{"formula": "Zr4C3N", "sg": "R-3m", "xc": "r2SCAN", "ε2 at 0.5 eV excluding the intraband (Drude) term": 26, "ε2 at 0.75 eV excluding the intraband (Drude) term": 20, "ε2 at 1 eV excluding the intraband (Drude) term": 11, "ε2 at 1.25 eV excluding the intraband (Drude) term": 10, "ε2 at 1.5 eV excluding the intraband (Drude) term": 7.6, "ε2 at 2 eV excluding the intraband (Drude) term": 6.8}
{"formula": "MnCuZn2", "sg": "P4/mmm", "xc": "r2SCAN", "ε2 at 0.5 eV excluding the intraband (Drude) term": 63, "ε2 at 0.75 eV excluding the intraband (Drude) term": 56, "ε2 at 1 eV excluding the intraband (Drude) term": 51, "ε2 at 1.25 eV excluding the intraband (Drude) term": 26, "ε2 at 1.5 eV excluding the intraband (Drude) term": 17, "ε2 at 2 eV excluding the intraband (Drude) term": 11}
{"formula": "BaIrO3", "sg": "C2/c", "xc": "r2SCAN", "ε2 at 3 eV excluding the intraband (Drude) term": 3.6, "ε2 at 5 eV excluding the intraband (Drude) term": 3.6}
{"formula": "Pd3CuGa2", "sg": "Ibam", "xc": "r2SCAN", "ε2 at 3 eV excluding the intraband (Drude) term": 11, "ε2 at 5 eV excluding the intraband (Drude) term": 7.0}
{"formula": "Cr2AlB2", "sg": "P4/mbm", "xc": "r2SCAN", "ε2 at 0.5 eV excluding the intraband (Drude) term": 25, "ε2 at 0.75 eV excluding the intraband (Drude) term": 15, "ε2 at 1 eV excluding the intraband (Drude) term": 12, "ε2 at 1.25 eV excluding the intraband (Drude) term": 12, "ε2 at 1.5 eV excluding the intraband (Drude) term": 23, "ε2 at 2 eV excluding the intraband (Drude) term": 32}
{"formula": "La3ZnAl3Ge2", "sg": "P-62m", "xc": "r2SCAN", "ε2 at 0.5 eV excluding the intraband (Drude) term": 28, "ε2 at 0.75 eV excluding the intraband (Drude) term": 21, "ε2 at 1 eV excluding the intraband (Drude) term": 34, "ε2 at 1.25 eV excluding the intraband (Drude) term": 47, "ε2 at 1.5 eV excluding the intraband (Drude) term": 36, "ε2 at 2 eV excluding the intraband (Drude) term": 28}
{"formula": "EuOsRhSi2", "sg": "I-4m2", "xc": "r2SCAN", "ε2 at 0.5 eV excluding the intraband (Drude) term": 45, "ε2 at 0.75 eV excluding the intraband (Drude) term": 35, "ε2 at 1 eV excluding the intraband (Drude) term": 18, "ε2 at 1.25 eV excluding the intraband (Drude) term": 15, "ε2 at 1.5 eV excluding the intraband (Drude) term": 16, "ε2 at 2 eV excluding the intraband (Drude) term": 15}
{"formula": "YMg2Si2", "sg": "I4/mmm", "xc": "r2SCAN", "ε2 at 3 eV excluding the intraband (Drude) term": 11, "ε2 at 5 eV excluding the intraband (Drude) term": 9.5}
{"formula": "NbFeNiRu", "sg": "Pmmm", "xc": "r2SCAN", "ε2 at 3 eV excluding the intraband (Drude) term": 24, "ε2 at 5 eV excluding the intraband (Drude) term": 9.5}
{"formula": "La4IrTe2Se", "sg": "P2/m", "xc": "r2SCAN+rVV10", "ε2 at 0.5 eV excluding the intraband (Drude) term": 34, "ε2 at 0.75 eV excluding the intraband (Drude) term": 15, "ε2 at 1 eV excluding the intraband (Drude) term": 7.0, "ε2 at 1.25 eV excluding the intraband (Drude) term": 4.1, "ε2 at 1.5 eV excluding the intraband (Drude) term": 4.9, "ε2 at 2 eV excluding the intraband (Drude) term": 3.7}
{"formula": "YNbGe", "sg": "P4/nmm", "xc": "r2SCAN", "ε2 at 3 eV excluding the intraband (Drude) term": 18, "ε2 at 5 eV excluding the intraband (Drude) term": 8.2}
{"formula": "LaNiAl2", "sg": "Cmcm", "xc": "r2SCAN", "ε2 at 0.5 eV excluding the intraband (Drude) term": 43, "ε2 at 0.75 eV excluding the intraband (Drude) term": 29, "ε2 at 1 eV excluding the intraband (Drude) term": 35, "ε2 at 1.25 eV excluding the intraband (Drude) term": 30, "ε2 at 1.5 eV excluding the intraband (Drude) term": 24, "ε2 at 2 eV excluding the intraband (Drude) term": 19}
{"formula": "Zr8Al", "sg": "I4/mmm", "xc": "r2SCAN", "ε2 at 0.5 eV excluding the intraband (Drude) term": 122, "ε2 at 0.75 eV excluding the intraband (Drude) term": 83, "ε2 at 1 eV excluding the intraband (Drude) term": 57, "ε2 at 1.25 eV excluding the intraband (Drude) term": 36, "ε2 at 1.5 eV excluding the intraband (Drude) term": 29, "ε2 at 2 eV excluding the intraband (Drude) term": 19}
{"formula": "YNiIr2Si2", "sg": "Imma", "xc": "r2SCAN", "ε2 at 0.5 eV excluding the intraband (Drude) term": 32, "ε2 at 0.75 eV excluding the intraband (Drude) term": 37, "ε2 at 1 eV excluding the intraband (Drude) term": 32, "ε2 at 1.25 eV excluding the intraband (Drude) term": 22, "ε2 at 1.5 eV excluding the intraband (Drude) term": 20, "ε2 at 2 eV excluding the intraband (Drude) term": 17}
{"formula": "ScCo2BC", "sg": "Cmcm", "xc": "r2SCAN", "ε2 at 0.5 eV excluding the intraband (Drude) term": 59, "ε2 at 0.75 eV excluding the intraband (Drude) term": 34, "ε2 at 1 eV excluding the intraband (Drude) term": 35, "ε2 at 1.25 eV excluding the intraband (Drude) term": 32, "ε2 at 1.5 eV excluding the intraband (Drude) term": 27, "ε2 at 2 eV excluding the intraband (Drude) term": 21}
{"formula": "Sr2Cu4InGe3", "sg": "P-4m2", "xc": "r2SCAN", "ε2 at 0.5 eV excluding the intraband (Drude) term": 66, "ε2 at 0.75 eV excluding the intraband (Drude) term": 31, "ε2 at 1 eV excluding the intraband (Drude) term": 20, "ε2 at 1.25 eV excluding the intraband (Drude) term": 19, "ε2 at 1.5 eV excluding the intraband (Drude) term": 16, "ε2 at 2 eV excluding the intraband (Drude) term": 11}
{"formula": "Ac2Ni2Se", "sg": "R-3m", "xc": "r2SCAN+rVV10", "ε2 at 3 eV excluding the intraband (Drude) term": 9.0, "ε2 at 5 eV excluding the intraband (Drude) term": 7.4}
{"formula": "LaAu9Zn3", "sg": "C2/m", "xc": "r2SCAN", "ε2 at 3 eV excluding the intraband (Drude) term": 7.8, "ε2 at 5 eV excluding the intraband (Drude) term": 5.5}
{"formula": "Mg2Pd3Sn3", "sg": "P63/mcm", "xc": "r2SCAN", "ε2 at 0.5 eV excluding the intraband (Drude) term": 63, "ε2 at 0.75 eV excluding the intraband (Drude) term": 53, "ε2 at 1 eV excluding the intraband (Drude) term": 43, "ε2 at 1.25 eV excluding the intraband (Drude) term": 37, "ε2 at 1.5 eV excluding the intraband (Drude) term": 25, "ε2 at 2 eV excluding the intraband (Drude) term": 23}
{"formula": "YCu2Ge2", "sg": "I4/mmm", "xc": "r2SCAN", "ε2 at 0.5 eV excluding the intraband (Drude) term": 24, "ε2 at 0.75 eV excluding the intraband (Drude) term": 25, "ε2 at 1 eV excluding the intraband (Drude) term": 29, "ε2 at 1.25 eV excluding the intraband (Drude) term": 28, "ε2 at 1.5 eV excluding the intraband (Drude) term": 27, "ε2 at 2 eV excluding the intraband (Drude) term": 15}
{"formula": "NbRuPtGa", "sg": "I-4m2", "xc": "r2SCAN", "ε2 at 3 eV excluding the intraband (Drude) term": 25, "ε2 at 5 eV excluding the intraband (Drude) term": 11}
{"formula": "V3Al", "sg": "Pm-3n", "xc": "r2SCAN", "ε2 at 3 eV excluding the intraband (Drude) term": 19, "ε2 at 5 eV excluding the intraband (Drude) term": 9.2}
{"formula": "Sr3GeN", "sg": "Pm-3m", "xc": "r2SCAN+rVV10", "ε2 at 3 eV excluding the intraband (Drude) term": 5.7, "ε2 at 5 eV excluding the intraband (Drude) term": 4.8}
{"formula": "TiVAl2", "sg": "I4/mmm", "xc": "r2SCAN", "ε2 at 3 eV excluding the intraband (Drude) term": 14, "ε2 at 5 eV excluding the intraband (Drude) term": 7.8}